Formula	Case	Functional	²⁷Al nuclear quadrupole coupling constant (NQCC) [MHz]	Voronoi spin population of the atom [electrons]
wurtzite aluminum nitride	sodium incorporated on the aluminum sublattice, charge +1, spin 3/2, about C3v symmetry, nucleus: Al with 4 N at 1.87 to 1.88 Å, 1.88 Å from the atom with the most spin, mean of 6 alike	DD-PBE0 on HSE06 geometries	3.71	-0.003